Computed values

Crystal, Space group, Method, Result
Na2TlRhCl6, R3, r²SCAN+rVV10, mean Bader charge (Na) 0.88 e; mean Bader charge (Tl) 0.75 e; mean Bader charge (Rh) 1.04 e; mean Bader charge (Cl) -0.59 e
Hf2V3W, "R-3m, #166", r2SCAN, mean Bader charge (Hf) 1.11 e; mean Bader charge (V) -0.09 e; mean Bader charge (W) -1.95 e